| Compound | Symmetry | Theory | Remark | Calculated smallest direct gap [eV] |
|---|---|---|---|---|
| Mg3 Mn1 Te4 | P-3m1, no. 164 | HSE06 hybrid DFT | - | 1.74 |
| elpasolite Cs$_{2}$NaTbCl$_{6}$ | - | HSE06 hybrid DFT | 4f levels left out | 6.55 |